Relaxed structures from a DFT study of CH4 adsorbed on GaAs(100)-(2×2), ending in As dimers with one H each

They can include metastable forms and reference structures, such as a clean host or a free molecule. Learned potentials proposed many of the starting structures, and made any amorphous part.

A slab (As40CGa32H12), relaxed in r2SCAN+rVV10 with the first 36 atoms held:
85
Lattice="11.2952 0 0 0 11.2952 0 0 0 31" pbc="T T F"
H 3.93 3.989 5
H 10.189 4.482 5
H 9.578 9.637 5
H 4.541 10.13 5
As 6.582 0.918 6.049
As 1.889 1.906 6.049
As 0.935 6.565 6.049
As 7.537 7.554 6.049
As 3.645 3.647 6.444
As 10.473 4.824 6.444
As 9.293 9.295 6.444
As 4.826 10.472 6.444
Ga 2.819 0.202 7.573
Ga 5.653 2.621 7.573
Ga 0.199 2.83 7.589
Ga 2.625 5.642 7.589
Ga 8.466 5.85 7.573
Ga 0.005 8.269 7.573
Ga 5.846 8.477 7.589
Ga 8.273 11.289 7.589
As 9.883 1.412 8.899
As 7.059 4.236 8.864
As 4.236 7.059 8.899
As 1.412 9.883 8.864
As 4.236 1.412 9.125
As 9.883 7.059 9.125
As 1.412 4.236 9.158
As 7.059 9.883 9.158
Ga 0 0 10.434
Ga 5.648 0 10.434
Ga 2.824 2.824 10.434
Ga 8.471 2.824 10.434
Ga 0 5.648 10.434
Ga 5.648 5.648 10.434
Ga 2.824 8.471 10.434
Ga 8.471 8.471 10.434
As 4.288 4.192 11.839
As 9.831 4.279 11.839
As 9.936 9.839 11.839
As 4.183 9.927 11.839
As 1.454 1.361 11.853
As 7.018 1.462 11.853
As 7.101 7.01 11.853
As 1.371 7.11 11.853
Ga 8.495 0.003 13.112
Ga 11.272 2.82 13.112
Ga 2.847 5.651 13.112
Ga 5.624 8.469 13.113
Ga 5.649 2.847 13.401
Ga 8.47 5.623 13.401
Ga 0.005 8.499 13.403
Ga 2.82 11.269 13.404
As 1.412 4.236 14.437
As 7.059 9.883 14.438
As 9.884 1.411 14.478
As 4.235 7.06 14.478
As 4.234 1.41 14.87
As 7.059 4.235 14.904
As 9.885 7.061 14.867
As 1.413 9.884 14.915
Ga 11.263 0.245 16.106
Ga 8.501 2.583 16.096
Ga 2.581 2.857 16.067
Ga 0.241 5.615 16.065
Ga 5.618 5.887 16.095
Ga 2.858 8.228 16.107
Ga 8.234 8.506 16.065
Ga 5.887 11.258 16.069
As 10.475 3.654 17.212
As 3.641 4.821 17.215
As 4.841 9.287 17.224
As 9.282 10.475 17.221
As 7.541 0.913 17.626
As 0.919 1.926 17.631
As 1.899 6.549 17.629
As 6.583 7.555 17.623
H 1.371 9.859 18.442
H 10.156 4.004 18.648
H 3.96 4.471 18.65
H 4.536 9.629 18.663
H 9.592 10.124 18.658
C 1.61 10.048 19.489
H 2.353 10.84 19.551
H 1.998 9.134 19.935
H 0.709 10.362 20.011

A slab (As40CGa32H12), relaxed in r2SCAN+rVV10 with the first 36 atoms held:
85
Lattice="11.2952 0 0 0 11.2952 0 0 0 31" pbc="T T F"
H 3.93 3.989 5
H 10.189 4.482 5
H 9.578 9.637 5
H 4.541 10.13 5
As 6.582 0.918 6.049
As 1.889 1.906 6.049
As 0.935 6.565 6.049
As 7.537 7.554 6.049
As 3.645 3.647 6.444
As 10.473 4.824 6.444
As 9.293 9.295 6.444
As 4.826 10.472 6.444
Ga 2.819 0.202 7.573
Ga 5.653 2.621 7.573
Ga 0.199 2.83 7.589
Ga 2.625 5.642 7.589
Ga 8.466 5.85 7.573
Ga 0.005 8.269 7.573
Ga 5.846 8.477 7.589
Ga 8.273 11.289 7.589
As 9.883 1.412 8.899
As 7.059 4.236 8.864
As 4.236 7.059 8.899
As 1.412 9.883 8.864
As 4.236 1.412 9.125
As 9.883 7.059 9.125
As 1.412 4.236 9.158
As 7.059 9.883 9.158
Ga 0 0 10.434
Ga 5.648 0 10.434
Ga 2.824 2.824 10.434
Ga 8.471 2.824 10.434
Ga 0 5.648 10.434
Ga 5.648 5.648 10.434
Ga 2.824 8.471 10.434
Ga 8.471 8.471 10.434
As 4.289 4.192 11.839
As 9.83 4.28 11.839
As 9.935 9.839 11.839
As 4.184 9.927 11.839
As 1.453 1.362 11.853
As 7.018 1.463 11.853
As 7.101 7.009 11.854
As 1.371 7.109 11.853
Ga 8.495 0.003 13.112
Ga 11.272 2.821 13.112
Ga 2.847 5.65 13.112
Ga 5.625 8.468 13.112
Ga 5.652 2.852 13.402
Ga 8.468 5.622 13.404
Ga 0.001 8.495 13.401
Ga 2.822 11.271 13.4
As 1.412 4.236 14.437
As 7.06 9.883 14.437
As 9.882 1.413 14.477
As 4.236 7.058 14.478
As 4.237 1.414 14.866
As 7.06 4.237 14.914
As 9.882 7.058 14.871
As 1.411 9.883 14.904
Ga 11.265 0.24 16.095
Ga 8.507 2.581 16.106
Ga 2.586 2.859 16.065
Ga 0.24 5.611 16.068
Ga 5.615 5.894 16.106
Ga 2.853 8.231 16.096
Ga 8.229 8.505 16.068
Ga 5.889 11.263 16.064
As 10.49 3.639 17.224
As 3.635 4.827 17.221
As 4.827 9.302 17.212
As 9.287 10.47 17.215
As 7.546 0.904 17.628
As 0.936 1.907 17.623
As 1.894 6.56 17.626
As 6.567 7.574 17.631
H 7.18 4.325 18.41
H 4.508 9.653 18.647
H 10.184 3.982 18.662
H 3.942 4.474 18.658
H 9.606 10.122 18.651
C 7.304 4.431 19.488
H 8.04 5.207 19.69
H 7.638 3.483 19.905
H 6.352 4.718 19.931

A slab (As40CGa32H12), relaxed in r2SCAN+rVV10 with the first 36 atoms held:
85
Lattice="11.2952 0 0 0 11.2952 0 0 0 31" pbc="T T F"
H 3.93 3.989 5
H 10.189 4.482 5
H 9.578 9.637 5
H 4.541 10.13 5
As 6.582 0.918 6.049
As 1.889 1.906 6.049
As 0.935 6.565 6.049
As 7.537 7.554 6.049
As 3.645 3.647 6.444
As 10.473 4.824 6.444
As 9.293 9.295 6.444
As 4.826 10.472 6.444
Ga 2.819 0.202 7.573
Ga 5.653 2.621 7.573
Ga 0.199 2.83 7.589
Ga 2.625 5.642 7.589
Ga 8.466 5.85 7.573
Ga 0.005 8.269 7.573
Ga 5.846 8.477 7.589
Ga 8.273 11.289 7.589
As 9.883 1.412 8.899
As 7.059 4.236 8.864
As 4.236 7.059 8.899
As 1.412 9.883 8.864
As 4.236 1.412 9.125
As 9.883 7.059 9.125
As 1.412 4.236 9.158
As 7.059 9.883 9.158
Ga 0 0 10.434
Ga 5.648 0 10.434
Ga 2.824 2.824 10.434
Ga 8.471 2.824 10.434
Ga 0 5.648 10.434
Ga 5.648 5.648 10.434
Ga 2.824 8.471 10.434
Ga 8.471 8.471 10.434
As 4.288 4.193 11.839
As 9.832 4.279 11.839
As 9.937 9.839 11.839
As 4.183 9.927 11.839
As 1.454 1.361 11.853
As 7.019 1.461 11.853
As 7.101 7.01 11.853
As 1.371 7.111 11.853
Ga 8.495 0.002 13.112
Ga 11.272 2.819 13.112
Ga 2.847 5.652 13.113
Ga 5.623 8.468 13.113
Ga 5.648 2.846 13.4
Ga 8.471 5.623 13.4
Ga 0.006 8.499 13.403
Ga 2.819 11.267 13.404
As 1.412 4.235 14.436
As 7.059 9.883 14.437
As 9.885 1.409 14.479
As 4.233 7.062 14.48
As 4.233 1.408 14.868
As 7.059 4.235 14.901
As 9.886 7.062 14.867
As 1.412 9.883 14.918
Ga 11.262 0.243 16.111
Ga 8.499 2.583 16.093
Ga 2.581 2.855 16.065
Ga 0.242 5.615 16.064
Ga 5.619 5.886 16.093
Ga 2.858 8.227 16.113
Ga 8.234 8.507 16.065
Ga 5.885 11.257 16.067
As 10.473 3.655 17.211
As 3.645 4.815 17.211
As 4.845 9.284 17.226
As 9.276 10.478 17.224
As 7.535 0.916 17.623
As 0.918 1.929 17.63
As 1.904 6.541 17.63
As 6.585 7.551 17.622
H 0.977 9.566 18.48
H 10.154 4.006 18.646
H 3.964 4.464 18.647
H 4.55 9.627 18.667
H 9.575 10.128 18.663
H 2.233 10.672 19.084
C 1.466 9.954 19.374
H 1.919 9.128 19.918
H 0.73 10.456 19.998

A slab (As40CGa32H12), relaxed in r2SCAN+rVV10 with the first 36 atoms held:
85
Lattice="11.2952 0 0 0 11.2952 0 0 0 31" pbc="T T F"
H 3.93 3.989 5
H 10.189 4.482 5
H 9.578 9.637 5
H 4.541 10.13 5
As 6.582 0.918 6.049
As 1.889 1.906 6.049
As 0.935 6.565 6.049
As 7.537 7.554 6.049
As 3.645 3.647 6.444
As 10.473 4.824 6.444
As 9.293 9.295 6.444
As 4.826 10.472 6.444
Ga 2.819 0.202 7.573
Ga 5.653 2.621 7.573
Ga 0.199 2.83 7.589
Ga 2.625 5.642 7.589
Ga 8.466 5.85 7.573
Ga 0.005 8.269 7.573
Ga 5.846 8.477 7.589
Ga 8.273 11.289 7.589
As 9.883 1.412 8.899
As 7.059 4.236 8.864
As 4.236 7.059 8.899
As 1.412 9.883 8.864
As 4.236 1.412 9.125
As 9.883 7.059 9.125
As 1.412 4.236 9.158
As 7.059 9.883 9.158
Ga 0 0 10.434
Ga 5.648 0 10.434
Ga 2.824 2.824 10.434
Ga 8.471 2.824 10.434
Ga 0 5.648 10.434
Ga 5.648 5.648 10.434
Ga 2.824 8.471 10.434
Ga 8.471 8.471 10.434
As 4.288 4.192 11.839
As 9.831 4.28 11.839
As 9.936 9.838 11.839
As 4.183 9.927 11.839
As 1.453 1.362 11.853
As 7.019 1.462 11.853
As 7.102 7.009 11.853
As 1.37 7.11 11.854
Ga 8.494 0.002 13.112
Ga 11.272 2.821 13.112
Ga 2.846 5.65 13.112
Ga 5.626 8.469 13.111
Ga 5.651 2.85 13.401
Ga 8.472 5.625 13.403
Ga 0.001 8.495 13.404
Ga 2.82 11.269 13.401
As 1.41 4.237 14.44
As 7.061 9.882 14.44
As 9.883 1.411 14.476
As 4.236 7.06 14.474
As 4.235 1.412 14.865
As 7.061 4.238 14.906
As 9.884 7.06 14.877
As 1.41 9.882 14.908
Ga 11.262 0.241 16.099
Ga 8.504 2.584 16.096
Ga 2.585 2.857 16.065
Ga 0.243 5.611 16.076
Ga 5.619 5.891 16.096
Ga 2.854 8.227 16.097
Ga 8.23 8.51 16.075
Ga 5.886 11.263 16.064
As 10.484 3.64 17.221
As 3.646 4.821 17.212
As 4.827 9.297 17.214
As 9.28 10.482 17.224
As 7.537 0.917 17.623
As 0.932 1.91 17.625
As 1.908 6.551 17.63
As 6.566 7.566 17.629
H 9.851 6.923 18.477
H 3.967 4.471 18.648
H 4.507 9.646 18.65
H 10.162 3.979 18.658
H 9.593 10.147 18.663
C 10.016 7.151 19.53
H 10.738 7.962 19.613
H 10.414 6.27 20.029
H 9.072 7.445 19.985
